DFT results

With r²SCAN, we obtain for RhCs3H4 [#139] a formation energy per atom of -0.30 eV per atom.
Calculations on Bi2AlLa3Ca3 [#189] with r²SCAN yield an average volume per atom of 34.4 Å3/atom.
With r²SCAN+rVV10, we obtain for VLi3S4 [#215] a Bader charge on S of -1.06 e.
Calculations on V3Ti [#225] with PBE yield a density of 5.82 g cm⁻³, a decomposition energy ΔE_d (compound minus competing phases) of 74 meV per atom, a cohesive energy of the solid of 5.28 eV per atom and a N(E_F) of 2.02 per eV per atom.
Calculations on antifluorite dicalcium stannide with GLLB-SC yield a theoretical offset of the lowest direct bandgap above the fundamental bandgap with the GLLB-SC functional of 0.17 eV.
Calculations on Fe2RbOCl5 [#2] with r²SCAN+U yield a formation energy per atom of -1.45 eV per atom.
With r²SCAN+rVV10, we obtain for ReMo2O8 [#12] a formation energy per atom of -1.93 eV per atom.
With HSE06, we obtain for LaBO3 [Pm-3m] a theoretical smallest valence-to-conduction band separation at the same k-point of 3.37 eV.
With PBE, we obtain for InLaBa2Se3S2 [#36] a formation energy per atom of -1.71 eV per atom.
Calculations on CuRb3C4 [#119] with r²SCAN yield a net magnetic moment μ of 0.00 μB per atom.
Calculations on LiBaSF [P4/nmm] with HSE06 yield a theoretical E_gap of 4.61 eV.
With r²SCAN+rVV10, we obtain for HfAg2Cs2Te4 [#21] a net magnetic moment μ of 0.00 μB per atom.